Within DFT-HSE06, Bi2SSe2 (#62) is found to have an atomic volume of 28.1 Å³/atom.